Simulation summary

(010)-oriented Mn5Co surface in Cmmm, 2 Mn termination above MnCo / r2SCAN meta-GGA / mean in-plane tensile surface stress 2.2 N/m
(100)-oriented ZrCuSiAs surface in P4/nmm, ZrCuSiAs termination above ZrCuSiAs / r2SCAN meta-GGA / mean in-plane tensile surface stress 1.3 N/m
(101)-oriented stannite CuZn2InS4 surface, half a plane of Cu termination above S / r2SCAN meta-GGA / mean in-plane tensile surface stress -0.3 N/m
manganese(IV) sulfate (Mn(SO4)2) in C2/m, (010) slab, 2 O termination above MnS2O4 / r2SCAN+U+rVV10 / mean in-plane tensile surface stress 0.1 N/m